Simulation summary

| formula | space group | system | functional | e²qQ/h for ¹¹B [MHz] | local spin population from Voronoi analysis [electrons] |
|---|---|---|---|---|---|
| h-BN | P63/mmc | B on N's site next to Be on B's site, at the measured lattice, charge 0, spin 1/2, about Cs symmetry, nucleus: B with 2 B at 1.59 Å, part of the defect and with the most spin | r2SCAN on HSE06 geometries | -6.05 | 0.546 |